Formula & Space group & Case & Functional & Remark & Result \\
\hline
amorphous In-Ga-Zn oxide (In:Ga:Zn = 2:2:1) & - & O atom (neighbours In at 2.07 Å (which has 5 O), In at 2.09 Å (6 O), In at 2.12 Å (6 O)), defect-free, quenched sample 2, 1 eV broadening, energy scale calibrated to ZnO's measured peak & LAK with a full core hole on r2SCAN geometries & not checked against measurements; a learned potential made the glass & σ$_{peak}$ (O K-edge absorption, 1st of 4 peaks) 0.90 Mb; O K-edge XAS peak cross-section (peak 2 of 4) 0.72 Mb; absolute height of the 3rd of 4 oxygen K-edge absorption peaks 0.66 Mb; oxygen K-edge X-ray absorption cross section at peak 4 of 4 0.35 Mb \\
SF$_6$ adsorbed on a β-Si$_3$N$_4$(0001) surface terminated with 6.0 NH$_2$ nm⁻² and 6.0 NH nm⁻² & - & adsorbed without dissociation, 0.67/nm² & r2SCAN+rVV10 & - & adsorption-induced deformation energy of the surface 0.00 eV; distortion energy of the adsorbate, E$_{dist}$,ads 0.00 eV; interaction energy (E$_{int}$) of the distorted fragments, adsorbate and surface -0.26 eV; nonlocal vdW term of the adsorption energy -0.19 eV \\
NbAs & I4$_1$md, No. 109 & unsupported 1.77-nm-thick nanosheet with (001) faces, made, asymmetric slab of 12 atomic layers, ordered H adlayer (8.3 atoms/nm²) on the Nb-terminated top surface & r2SCAN & magnetic here, unlike the bulk, perhaps spuriously; functionals differ widely on its moments & largest atomic moment, m$_{max}$ 0.43 μ_B; minimum local magnetic moment (negative if antiparallel to the largest) -0.03 μ_B; Σμ_i over all atoms in the 13-atom cell 0.49 μ_B \\
adsorbed F$_2$ on amorphous HfO$_2$ at an OH coverage of 6.7 groups per nm² & - & coverage 0.84 per nm², reacted: split into 2 × F (on Hf), 1 F-F bond opened & r2SCAN+rVV10 & one small patch, and a learned potential made the glass & nonlocal vdW term of the adsorption energy -0.14 eV \\